{"formula": "Al₂SeS", "case": "nanosheet, +2% biaxial strain in its plane", "xc": "HSE06@PBE", "remark": "doubtful", "electron affinity [eV]": 3.67}
{"formula": "MoSeTe", "case": "nanosheet", "xc": "HSEsol", "remark": "doubtful: the step to a band edge, which was taken from another method's bands, may not hold here", "electron affinity [eV]": 4.04}
{"formula": "Mo₂SeTe₃", "case": "nanosheet, -1% uniaxial strain along a shortest lattice vector", "xc": "WC", "remark": "doubtful", "electron affinity [eV]": 3.94}
{"formula": "MoS₃", "case": "nanosheet", "xc": "HSE06@PBE", "electron affinity [eV]": 5.29}
{"formula": "Mo2SSe3", "case": "sheet, +4% uniaxial strain along a shortest lattice vector, other dimensions held", "xc": "DFT-PBE", "remark": "doubtful", "electron affinity [eV]": 4.11}
{"formula": "Sc₄Te₃Se₃", "case": "nanosheet", "xc": "DFT-PBEsol", "electron affinity [eV]": 4.90}
{"formula": "WSTe", "case": "nanosheet, -1% biaxial strain in its plane", "xc": "PBE0@PBE", "remark": "doubtful", "electron affinity [eV]": 2.47}
{"formula": "WMoO6", "case": "sheet", "xc": "DFT (LDA)", "remark": "doubtful", "electron affinity [eV]": 7.56}
{"formula": "WTe₂", "case": "nanosheet", "xc": "DFT-r2SCAN", "electron affinity [eV]": 3.74}
{"formula": "Hf₄PtS₈TeSe", "case": "nanosheet, +0.75% biaxial strain in its plane", "xc": "DFT-PBE", "remark": "doubtful: the k-points may have missed a band edge, or a crossing of bands", "electron affinity [eV]": 4.97}
{"formula": "BiI3", "case": "sheet", "xc": "DFT (LDA)", "electron affinity [eV]": 4.09}
{"formula": "NbRhS₄", "case": "nanosheet", "xc": "DFT-HSE06", "electron affinity [eV]": 5.46}
{"formula": "WSe2", "case": "sheet", "xc": "DFT-PBE", "electron affinity [eV]": 3.54}
{"formula": "Sc₄S₃Se₃", "case": "nanosheet", "xc": "DFT-PBE", "electron affinity [eV]": 4.94}
{"formula": "HfZrS₄", "case": "nanosheet, +2% uniaxial strain in its plane, at right angles to a shortest lattice vector", "xc": "DFT-PBE", "electron affinity [eV]": 5.21}
{"formula": "BiSbTe3", "case": "sheet, -3% biaxial strain in its plane", "xc": "PBE+D3", "electron affinity [eV]": 3.96}
{"formula": "WMoS4", "case": "sheet, +2% uniaxial strain in its plane, at right angles to a shortest lattice vector, other dimensions held", "xc": "MS2", "electron affinity [eV]": 4.48}
{"formula": "WMoS₂Te₂", "case": "nanosheet, +2% biaxial strain in its plane", "xc": "DFT-PBE", "remark": "doubtful", "electron affinity [eV]": 4.99}
{"formula": "Sc₂SeTe₂", "case": "nanosheet", "xc": "DFT-PBEsol", "electron affinity [eV]": 5.05}
{"formula": "BiSbSeTe2", "case": "sheet", "xc": "RPBE+D3", "remark": "doubtful", "electron affinity [eV]": 4.32}
{"formula": "BiIn2SbTe6", "case": "sheet", "xc": "HSEsol", "remark": "doubtful", "electron affinity [eV]": 5.20}
{"formula": "SnS₂", "case": "nanosheet", "xc": "DFT (LDA)", "electron affinity [eV]": 5.42}
{"formula": "PbTe", "case": "sheet", "xc": "DFT-PBEsol", "electron affinity [eV]": 3.36}
{"formula": "VTe2", "case": "sheet", "xc": "DFT-r2SCAN", "electron affinity [eV]": 4.88}
{"formula": "Cd₂SSe", "case": "nanosheet", "xc": "DFT-PBEsol", "remark": "doubtful", "electron affinity [eV]": 4.59}
{"formula": "Bi₂Ga₂As₃Br₃", "case": "nanosheet", "xc": "vdW-DF-cx", "remark": "doubtful", "electron affinity [eV]": 4.96}
{"formula": "ZrTiSn₂S₈", "case": "nanosheet, +4% biaxial strain in its plane", "xc": "optB88-vdW", "electron affinity [eV]": 6.75}
{"formula": "HfSTe", "case": "nanosheet, +2% biaxial strain in its plane", "xc": "DFT-PBE", "electron affinity [eV]": 4.58}
{"formula": "Cd₂AsI", "case": "nanosheet, on the lattice of Cd2AsBr", "xc": "PBE+D3(BJ)", "electron affinity [eV]": 3.83}
{"formula": "Bi₄O₃Se₃", "case": "nanosheet", "xc": "DFT-PBE", "electron affinity [eV]": 5.06}
{"formula": "In₆TeSSe₄", "case": "nanosheet, +3.2% uniaxial strain in its plane, at right angles to a shortest lattice vector", "xc": "DFT-PBE", "remark": "doubtful", "electron affinity [eV]": 4.55}
{"formula": "Hf₄Se₃S₅", "case": "nanosheet, -1.2% biaxial strain in its plane", "xc": "DFT-PBEsol", "electron affinity [eV]": 5.29}